DFT results

formula; system; functional; remark; result
bare Ta(110); "F atom (bonded to 3 Ta of the surface; one of 3 alike) of reacted ClF3 (split into Cl (on Ta) and 3 × F (on Ta)), coverage 0.81 per nm²"; r2SCAN ΔSCF on r2SCAN+rVV10 geometries; "not checked against measurements; other products may be lower"; "ΔE_B(F 1s) + Φ(adsorbate-free surface), relative to the average over 3 F bonded to Cl in gaseous ClF3 -2.81 eV; initial-state part of the F 1s shift (relative to F bonded to Cl in gaseous ClF3, a mean over 3 such atoms, after adding the adsorbate-free surface's work function) 0.13 eV; final-state (screening) part of the F 1s shift (relative to F bonded to Cl in gaseous ClF3, a mean over 3 such atoms, after adding the adsorbate-free surface's work function) -2.94 eV"
(101) surface of α-cristobalite SiO2 bearing 2.4 trimethylsiloxy and 2.4 OH groups per square nanometer; "F atom (in C4F6; bonded to C; F-C 1.31 Å; one of 3 alike) of reacted hexafluorobutadiene (turned into C5H3F6 (with CH3 from the slab, on Si)), coverage 0.61 per nm²"; HSE06 ΔSCF on r2SCAN+rVV10 geometries; "not checked against measurements; one of several forms of this termination; other products may be lower"; F 1s core-level shift vs. the mean of the 6 F atoms bonded to C in gas-phase C4F6 -1.38 eV
hydroxyl-covered wurtzite-type ZnO(0001) bearing 5.6 bridge-bonded OH groups per square nanometer; "F atom (in ClF2; bonded to Cl, and to Zn of the surface) of reacted ClF3 (split into ClF2 (on O and Zn) and F (on Zn)), coverage 0.92 per nm²"; PBEsol ΔSCF on r2SCAN+rVV10 geometries; "not checked against measurements; the slab has an unscreened polarization field; other products may be lower; less sure, as electrons probably drifted into a level that the hole pulls down"; F 1s core-level shift vs. the mean of the 3 F atoms bonded to Cl in gas-phase ClF3 -5.63 eV
Ge(100)-(2×1) with one OH and one H coadsorbed on each dimer in a non-alternating arrangement along the row; "F atom (in F5W; bonded to W; accepting an H bond from O; one of 4 alike) of the adsorbed product of the step O-H* + WF6 → O-WF5* + HF, coverage 0.78 per nm²"; r2SCAN ΔSCF on r2SCAN+rVV10 geometries; "not checked against measurements; the product may have lower forms; less sure, as electrons probably drifted into a level that the hole pulls down"; "F 1s binding energy shift relative to F bonded to W in gas-phase WF6 -3.14 eV; core-hole screening part of the F 1s CLS relative to F bonded to W in an isolated WF6 molecule -1.82 eV"
bare, unpassivated (001) surface of the monoclinic polymorph of HfO2; F atom (bonded to S, and to Hf of the surface) of intact adsorbed SF6, coverage 0.95 per nm²; PBEsol ΔSCF on r2SCAN+rVV10 geometries; "not checked against measurements; the surface is metastable, as it has a lower form"; F 1s binding energy shift relative to F bonded to S in gas-phase SF6 -0.65 eV
zircon (ZrSiO4); lanthanum at the zirconium position adjacent to fluorine at the oxygen position (La_Zr–F_O), charge 0, atom: F with 1 Si at 1.65 Å, 1 La at 2.41 Å and 1 Zr at 2.46 Å, part of the defect; r2SCAN ΔSCF; such values missed their lab check, which had only other elements; "F 1s core-level shift with respect to F_O in the +1 charge state -0.33 eV; F 1s BE shift due to initial-state effects, relative to the F-on-O defect at q = +1 -0.42 eV; final-state screening term in ΔE_B(F 1s) relative to F_O(q = +1) 0.09 eV"
clean MgO(100) surface; "F atom (in F5W; bonded to W, and to Mg of the surface; one of 3 alike) of the adsorbed product of the step WF6 → WF5* + F*, coverage 0.71 per nm²"; PBEsol ΔSCF on r2SCAN+rVV10 geometries; "not checked against measurements; the product may have lower forms"; F 1s binding energy shift relative to F bonded to W in gas-phase WF6 -3.93 eV
rhombohedral LaAlO3; nitrogen at the oxygen position adjacent to fluorine at the oxygen position (N_O–F_O), charge 0, atom: F with 2 Al at 1.96 to 2.08 Å and 4 La at 2.60 to 2.87 Å, part of the defect; PBEsol ΔSCF on r2SCAN geometries; such values missed their lab check, which had only other elements; F 1s core-level shift with respect to F_O in the +1 charge state -0.24 eV